Computed values

| compound | system | method | remark | stable charge across the gap of amorphous InGa3Zn2O8 [e] |
|---|---|---|---|---|
| tungsten substituting for gallium together with added hydrogen near the amorphous Al2O3/amorphous InGa3Zn2O8 interface | d_int = 0.6 Å (in a-InGa3Zn2O8, from interface #1) | r2SCAN meta-GGA | one site in one model; shallow levels aren't counted; the passivant doesn't stay bonded at the defect; includes a wider rearrangement of the stack | 4 |
| substitutional W on an Ga site near the amorphous HfO2/amorphous InGa3Zn2O8 interface | d_int = 5.8 Å (in a-InGa3Zn2O8, from interface #1) | r2SCAN meta-GGA | one site in one model; shallow levels aren't counted; includes a wider rearrangement of the stack | 3 |